DFT results

Crystal  Symmetry  Case  Theory  Remark  Result
ordered W0.5Mo0.5  Cmmm  -  GGA-PBEsol  -  N(E) within ~0.2 eV of EF 0.534 states/eV per atom; mean Fermi velocity ⟨vF⟩ 7.763 10⁵ m/s
Ca3Hg2 intermetallic  P4/mbm  -  GGA-PBE  doubtful  N(E) within ~0.2 eV of EF 0.863 states/eV per atom
hcp lithium  P6_3/mmc  -  RPBE  -  N(E) within ~0.2 eV of EF 0.489 states/eV per atom; mean Fermi velocity ⟨vF⟩ 7.710 10⁵ m/s
MnCoPdNi  Pmm2  +2.25% biaxial strain in the (100) plane  revPBE  -  N(E) within ~0.2 eV of EF 0.706 states/eV per atom; mean Fermi velocity ⟨vF⟩ 3.257 10⁵ m/s; spin polarization around the Fermi energy -52.50 %; maximum local spin moment 3.469 μ_B
PbTaGe2 (lead tantalum germanide)  Pmm2  -  GGA-PBE  doubtful  N(E) within ~0.2 eV of EF 0.400 states/eV per atom
LaAuAl3 intermetallic  I4mm  -  r²SCAN  -  N(E) within ~0.2 eV of EF 0.241 states/eV per atom
AuAgSn3  C2  +2.4% shear strain between [001] and [010]  GGA-PBE  -  N(E) within ~0.2 eV of EF 0.373 states/eV per atom
ordered Ge0.75Sn0.25  C2/m  +3% shear deformation between [001] and [010]  GGA-PBEsol  -  N(E) within ~0.2 eV of EF 0.104 states/eV per atom; strain energy per atom 2.453 meV per atom; τ_shear 1.003 GPa
hcp yttrium  -  -  SCAN  -  N(E) within ~0.2 eV of EF 1.874 states/eV per atom; mean Fermi velocity ⟨vF⟩ 2.777 10⁵ m/s
Mo4IrPt2Ag intermetallic  Pmm2  -0.75% equibiaxial strain in (001)  r²SCAN  -  N(E) within ~0.2 eV of EF 0.602 states/eV per atom; strain energy per atom 3.099 meV per atom; avg. in-plane stress (+ = tension) -4.280 GPa
Ir2PtNiSi4 (iridium platinum nickel silicide)  Pm  -  SCAN  -  N(E) within ~0.2 eV of EF 0.213 states/eV per atom
ordered Ta0.5Nb0.5W  P2/m  +3% uniaxial deformation along [010]  GGA-PBE  -  N(E) within ~0.2 eV of EF 0.693 states/eV per atom; strain energy per atom 7.442 meV per atom; axial stress under uniaxial loading (tensile positive) 5.242 GPa
PtCd2Zn intermetallic  P4/mmm  -  GGA-PBEsol  -  N(E) within ~0.2 eV of EF 0.342 states/eV per atom; mean Fermi velocity ⟨vF⟩ 9.690 10⁵ m/s; elastic tensor component C11 105.3 GPa; elastic tensor component C12 119.2 GPa; elastic tensor component C13 97.99 GPa; elastic tensor component C33 185.0 GPa
Ta3NbRu4  Pmmm  at 3 GPa  GGA-PBE  -  N(E) within ~0.2 eV of EF 0.854 states/eV per atom
ordered Ta0.5Nb0.5P  Pmm2  -  GGA-PBEsol  -  N(E) within ~0.2 eV of EF 0.108 states/eV per atom
InGa2Bi3  I-4m2  +3% biaxial strain in the (001) plane  WC  -  N(E) within ~0.2 eV of EF 0.164 states/eV per atom
strontium iron niobate (Sr2FeNbO6)  P4/mmm  -  GGA-PBEsol  -  N(E) within ~0.2 eV of EF 0.284 states/eV per atom; spin polarization around the Fermi energy -41.24 %; maximum local spin moment 2.864 μ_B
gamma-TiH  P42/mmc  at 2.5 GPa  LDA  -  N(E) within ~0.2 eV of EF 0.582 states/eV per atom; mean Fermi velocity ⟨vF⟩ 2.571 10⁵ m/s
ZrSnS4 (zirconium tin sulfide)  Cmmm  -  WC  -  N(E) within ~0.2 eV of EF 0.088 states/eV per atom
L12 NiPd3  -  at the lattice parameters of Al3Ni  GGA-PBEsol  -  N(E) within ~0.2 eV of EF 1.780 states/eV per atom; spin polarization around the Fermi energy -54.50 %; maximum local spin moment 0.835 μ_B
Ti2NbTa2C5 (titanium niobium tantalum carbide)  R3m  +0.5% equibiaxial strain in (10-10)  revPBE  -  N(E) within ~0.2 eV of EF 0.309 states/eV per atom
ThCu2Pb2 intermetallic  P4/nmm  -  r²SCAN  -  N(E) within ~0.2 eV of EF 0.310 states/eV per atom
AgCuAl intermetallic  Imm2  +2% uniaxial deformation along [001]  r²SCAN  -  N(E) within ~0.2 eV of EF 0.222 states/eV per atom; mean Fermi velocity ⟨vF⟩ 11.45 10⁵ m/s
selenium (Se)  Pbam  -  PBE+D3  -  N(E) within ~0.2 eV of EF 0.508 states/eV per atom; ΔE relative to P3221 126.0 meV per atom